formula	case	theory	remark	result
4-layer MoSe2 slab with the stacking sequence AbA BcB CbC AcA	site letters run upward through the stack, cations lowercase and anions uppercase	rev-vdW-DF2 with spin-orbit coupling	not checked against measurements	ΔV (electrostatic potential averaged over atomic sites, layer 2 − layer 1, counted from the bottom) -43.0 mV; ΔV (electrostatic potential averaged over atomic sites, layer 3 − layer 2, counted from the bottom) 0.0 mV; ΔV (electrostatic potential averaged over atomic sites, layer 4 − layer 3, counted from the bottom) 43.0 mV
a 5-layer stack of MoS2 in AbA CaC AbA BcB CaC stacking	sites lettered from the bottom, anions in capitals	optB86b-vdW	not checked against measurements	ΔV (electrostatic potential averaged over atomic sites, layer 2 − layer 1, counted from the bottom) 65.5 mV; ΔV (electrostatic potential averaged over atomic sites, layer 3 − layer 2, counted from the bottom) -58.3 mV; ΔV (electrostatic potential averaged over atomic sites, layer 4 − layer 3, counted from the bottom) -59.7 mV; ΔV (electrostatic potential averaged over atomic sites, layer 5 − layer 4, counted from the bottom) -66.8 mV
5-layer stack of BN in Ab Bc Ab Bc Ab stacking	site letters run upward through the stack, cations lowercase and anions uppercase	r²SCAN+rVV10	not checked against measurements	ΔV (electrostatic potential averaged over atomic sites, layer 2 − layer 1, counted from the bottom) 139.1 mV; charge transfer (CT) in electrons from lower layer 1 to upper layer 2 -3.29 ×10¹² cm⁻²; ΔV (electrostatic potential averaged over atomic sites, layer 3 − layer 2, counted from the bottom) -114.6 mV; charge transfer (CT) in electrons from lower layer 2 to upper layer 3 3.26 ×10¹² cm⁻²; ΔV (electrostatic potential averaged over atomic sites, layer 4 − layer 3, counted from the bottom) 114.6 mV; charge transfer (CT) in electrons from lower layer 3 to upper layer 4 -3.26 ×10¹² cm⁻²
5-layer stack of WSe2 in AbA CaC AbA BcB CbC stacking	site letters run upward through the stack, cations lowercase and anions uppercase	optB86b-vdW	not checked against measurements	ΔV (electrostatic potential averaged over atomic sites, layer 2 − layer 1, counted from the bottom) 57.2 mV; ΔV (electrostatic potential averaged over atomic sites, layer 3 − layer 2, counted from the bottom) -49.4 mV; ΔV (electrostatic potential averaged over atomic sites, layer 4 − layer 3, counted from the bottom) -50.1 mV; ΔV (electrostatic potential averaged over atomic sites, layer 5 − layer 4, counted from the bottom) -9.8 mV
a 5-layer stack of H-MoTe2 in AbA CaC AbA CaC AbA stacking	sites lettered from the bottom, anions in capitals	rev-vdW-DF2 with spin-orbit coupling	not checked against measurements	ΔV (electrostatic potential averaged over atomic sites, layer 2 − layer 1, counted from the bottom) 62.2 mV; ΔV (electrostatic potential averaged over atomic sites, layer 3 − layer 2, counted from the bottom) -51.7 mV; ΔV (electrostatic potential averaged over atomic sites, layer 4 − layer 3, counted from the bottom) 51.7 mV; ΔV (electrostatic potential averaged over atomic sites, layer 5 − layer 4, counted from the bottom) -62.2 mV
4-layer stack of InSe in AbbA BccB CaaC AccA stacking	site letters run upward through the stack, cations lowercase and anions uppercase	optB86b-vdW	not checked against measurements	ΔV (electrostatic potential averaged over atomic sites, layer 2 − layer 1, counted from the bottom) 10.7 mV; ΔV (electrostatic potential averaged over atomic sites, layer 3 − layer 2, counted from the bottom) -10.2 mV; ΔV (electrostatic potential averaged over atomic sites, layer 4 − layer 3, counted from the bottom) -18.5 mV
5-layer stack of WS2 in AbA CaC AcA CaC AcA stacking	site letters run upward through the stack, cations lowercase and anions uppercase	rev-vdW-DF2 with spin-orbit coupling	not checked against measurements	ΔV (electrostatic potential averaged over atomic sites, layer 2 − layer 1, counted from the bottom) 67.8 mV; ΔV (electrostatic potential averaged over atomic sites, layer 3 − layer 2, counted from the bottom) -0.1 mV; ΔV (electrostatic potential averaged over atomic sites, layer 4 − layer 3, counted from the bottom) -0.1 mV; ΔV (electrostatic potential averaged over atomic sites, layer 5 − layer 4, counted from the bottom) -8.1 mV
4-layer stack of GaSe in AbbA BccB AbbA BccB stacking	site letters run upward through the stack, cations lowercase and anions uppercase	optB86b-vdW	not checked against measurements	ΔV (electrostatic potential averaged over atomic sites, layer 2 − layer 1, counted from the bottom) -13.5 mV; ΔV (electrostatic potential averaged over atomic sites, layer 3 − layer 2, counted from the bottom) 25.5 mV; ΔV (electrostatic potential averaged over atomic sites, layer 4 − layer 3, counted from the bottom) -36.0 mV